- CoRuP in F-43m: r2SCAN mean atomic volume 12.7 Å³/atom
- Fe8Co2Ga in C2/m: r2SCAN mean atomic volume 11.8 Å³/atom
- SrEuGeSe4 in Ama2: r²SCAN+rVV10 mean atomic volume 28.2 Å³/atom
- RuC3O3Br2 in C2/m: r²SCAN+rVV10 mean atomic volume 18.9 Å³/atom
- Na2AgAlP2 in Ibam: r2SCAN mean atomic volume 19.6 Å³/atom
- YRhZnGe2 in I-4m2: r2SCAN mean atomic volume 17.5 Å³/atom
- Pt2InSb in Pbcm: r2SCAN mean atomic volume 20.4 Å³/atom
- Y7NiSe5 in Cmcm: r2SCAN mean atomic volume 24.6 Å³/atom
- BaSr5Ga4 in C2/m: r2SCAN mean atomic volume 36.0 Å³/atom
- Rh2VGa in Pmmn: r2SCAN mean atomic volume 13.6 Å³/atom
- TiCoIrGa in F-43m: r2SCAN mean atomic volume 13.5 Å³/atom
- AcMg2H7 in P41212: r2SCAN mean atomic volume 10.3 Å³/atom
- Na2Cu2PuS4 in C2/m: r2SCAN mean atomic volume 19.9 Å³/atom
- In2I2Br in P1: r²SCAN+rVV10 mean atomic volume 40.1 Å³/atom
- Ba2SrCaAu in P4/mmm: r2SCAN mean atomic volume 51.3 Å³/atom
- Na3LiTcO5 in P-1: r2SCAN mean atomic volume 11.1 Å³/atom
- FeCo3 in P-1: r2SCAN mean atomic volume 11.2 Å³/atom
- Tl2NpTe2O8 in P-1: r²SCAN+U mean atomic volume 18.7 Å³/atom
- V4NiAuC2 in P-6m2: r2SCAN mean atomic volume 11.6 Å³/atom
- BaIrH5 in Pna21: r2SCAN mean atomic volume 11.6 Å³/atom
- FrWCl6 in C2/c: r²SCAN+U+rVV10 mean atomic volume 28.7 Å³/atom
- C14H13BrF4N2O in P-1: r²SCAN+rVV10 mean atomic volume 10.0 Å³/atom
- Pd2RhTe2 in Ibam: r2SCAN mean atomic volume 19.5 Å³/atom
- RhZnIn2 in P6_3/mmc: r2SCAN mean atomic volume 18.3 Å³/atom
- La5Ag2In in I4/mcm: r2SCAN mean atomic volume 31.4 Å³/atom
- Mg4NiSb in Immm: r2SCAN mean atomic volume 20.8 Å³/atom
- MgZrSe3 in P2_1/m: r²SCAN+rVV10 mean atomic volume 24.0 Å³/atom
- RuRhIn2 in P4/mmm: r2SCAN mean atomic volume 16.4 Å³/atom
- VNiZn in I4mm: r2SCAN mean atomic volume 12.3 Å³/atom
- Zr3Rh5 in Cmmm: r2SCAN mean atomic volume 16.4 Å³/atom
- FrRb4Au5 in P4/mmm: r2SCAN mean atomic volume 35.6 Å³/atom
- MnCoGe4 in I4/m: r2SCAN mean atomic volume 15.1 Å³/atom